1. α-cristobalite SiO2(101) with 4.9 single silanols per nm², band of the rock of CH3 bonded to N (mixed with the antisymmetric deformation of CH3 bonded to N; the 2nd highest in wavenumber of 4 such; one mode per cell) at the reacting site after the step O-SiMe3* + SiH(NMe2)3 → O-SiH(NMe2)2* + SiMe3(NMe2) (earlier: SiMe3(NMe2) binds at O-H and loses NMe2 as HNMe2), 1.6 nm² cell: PBEsol (remark: such values missed their lab check in r2SCAN+rVV10; the product may have lower forms) harm. freq. 1237 cm^-1